Calculations on an O vacancy near the SiO₂-on-Si(001) interface after H addition to the defect (a-SiO₂ side of interface 1, d = 1.1 Å) with TASK (remark: one site in one model; one charge is only metastable; the passivant doesn't stay bonded at the defect; the same calculation in HSE06 missed its lab check) yield a Fermi energy relative to the Si VBM at which charge states +3 and +1 are equally stable of -2.01 eV.
Calculations on P on Si's site with added H near the interface of HfO2 on Si(001) (8.5 Å into the Si from interface 1, the upper (001) face of Si against HfO2) with r2SCAN (remark: one site in one model; the passivant doesn't stay bonded at the defect; the same calculation in HSE06 missed its lab check) yield a Fermi energy relative to the Si VBM at which charge states +2 and 0 are equally stable of 0.04 eV.
Calculations on interstitial H in the Al₂O₃/Si(001) interface region (0.8 Å into the Si from interface 1, the upper (001) face of Si against Al2O3, bonded to 1 O at charge +1, bonded to 1 Si at charge -1) with TASK (remark: one site in one model; one charge is only metastable; its rebonding leaves an atom further out short of a bond; its depth differs with its charge; the same calculation in HSE06 missed its lab check) yield a Fermi energy relative to the Si VBM at which charge states +1 and -1 are equally stable of 1.11 eV.
With r2SCAN, we obtain for a Si vacancy near the interface of a HfO₂/SiO₂ stack on Si(110) (0.6 Å into the Si from interface 4, the lower (110) face of Si against SiO2, at a site bonded to 1 O + 3 Si) (remark: one site in one model; one charge is only metastable; the defect moves or rebonds away from this site; includes a wider rearrangement of the stack; not converged with the cell's size; the same calculation in HSE06 missed its lab check) a Fermi energy relative to the Si VBM at which charge states +2 and 0 are equally stable of -0.22 eV, a Fermi energy relative to the Si VBM at which charge states +1 and 0 are equally stable of -0.50 eV, a Fermi energy relative to the Si VBM at which charge states 0 and -2 are equally stable of 1.17 eV and a Fermi energy relative to the Si VBM at which charge states -1 and -2 are equally stable of 0.92 eV.
Calculations on an O vacancy with added H near the interface of Si4O5N2 on Si(001) (0.6 Å into the Si from interface 2) with TASK (remark: one site in one model; the same calculation in HSE06 missed its lab check) yield a Fermi energy relative to the Si VBM at which charge states 0 and -1 are equally stable of 0.73 eV.
With HISS, we obtain for Se on the N site of a two-Si-coordinated N dangling bond near the Si₂N₂O/Si(001) interface (a-Si₂N₂O side of interface 1, d = 0.4 Å) (remark: one site in one model; one charge is only metastable; the same calculation in HSE06 missed its lab check) a Fermi energy relative to the Si VBM at which charge states +1 and 0 are equally stable of -0.12 eV.
With TASK, we obtain for nitrogen vacancy near the Si₃N₄/Si(111) interface (0.8 Å deep in the a-Si₃N₄ layer measured from interface 1, bonded to 3 Si) (remark: one site in one model; the same calculation in HSE06 missed its lab check) a Fermi energy relative to the Si VBM at which charge states +1 and -1 are equally stable of 0.93 eV.
With r2SCAN, we obtain for interstitial H near the interface of ZrO2/SiO2 on Si(001) (2.7 Å into the amorphous SiO2 from interface 3, the second interface of SiO2 with ZrO2, bonded to 1 O at charge +1, bonded to 1 Si at charge -1) (remark: one site in one model; the same calculation in HSE06 missed its lab check) a Fermi energy relative to the Si VBM at which charge states +1 and -1 are equally stable of 0.41 eV.
With TASK, we obtain for interstitial oxygen near the interfaces of a Hf₀.₅Zr₀.₅O₂/SiO₂ bilayer dielectric on Si(001) (1.9 Å into the amorphous Hf0.5Zr0.5O2 from interface 2, the first interface of SiO2 with Hf0.5Zr0.5O2, bonded to 2 Hf + 1 O at charge 0, bonded to 2 Hf + 1 Zr at charge -2) (remark: one site in one model; one charge is only metastable; the same calculation in HSE06 missed its lab check) a Fermi energy relative to the Si VBM at which charge states 0 and -2 are equally stable of -1.92 eV.